Within Stillinger-Weber (force field), orthorhombic ZnCdSeTe (Pmm2, No. 25) (+2% uniaxial strain along [010], other dimensions held) is found to have an elastic strain energy of 2.985 meV atom⁻¹ and a uniaxial stress (+ tensile, − compressive) of 1.712 GPa.

rhombohedral In3GaS6 (R3, No. 146) was studied in r²SCAN, where its conduction-band effective mass equals 0.10 m_e.